At the hybrid DFT (HSE06) level, a Si dangling bond (backed by two Si and one Ge, a model of the Pb1 centre) near the interface of SiO2 on Si0.75Ge0.25(001) coherently strained to Si (1.0 Å into the Si0.75Ge0.25 from interface 1, total charge 0, reaction: Si-F → bare Si + F in a nearby bond) (remark: one path at one site in one model; the bonds that change differ from those named; not checked against measurements) shows an activation barrier in the forward direction of 2.25 eV, a reverse energy barrier of 0.38 eV and an energy change of the reaction (products minus reactants) of 1.87 eV.

According to HISS, the AsGaIn≡As• defect near the interface of Al2O3 on As-ended In0.5Ga0.5As(001) (1.3 Å into the In0.5Ga0.5As from interface 1, the upper As-terminated (001) face of In0.5Ga0.5As against Al2O3, total charge 0, reaction: among the atoms of As• + HCl, a step that breaks Al-O and Cl-H and forms As-H, Al-Cl, O-Al, O-Al, Al-O and Al-Cl) (remark: one path at one site in one model; a more direct path may be much lower; may include a change elsewhere in the stack; not checked against measurements) has an activation barrier in the forward direction of 0.11 eV and a reverse energy barrier of 2.26 eV.

According to RPBE, an ordinary Si–O bond near the interface between the SiO2 film and Si0.5Ge0.5(001) strained to match Si (0.8 Å into the amorphous SiO2 from interface 1, total charge 0, reaction: Si-O + H2 → Si-H + H-O) (remark: one path at one site in one model; not checked against measurements) has an activation barrier in the forward direction of 3.03 eV, a reverse energy barrier of 0.64 eV and an energy change of the reaction (products minus reactants) of 2.39 eV.

According to HISS, a regular Ge-Ge bond near the GeO2/Ge(001) interface (model 2) (0.0 Å into the Ge from interface 1, total charge +1, reaction: Ge-H-Ge → Ge-Ge + H on a nearby anion) (remark: one path at one site in one model; not checked against measurements) has an activation barrier in the forward direction of 1.65 eV.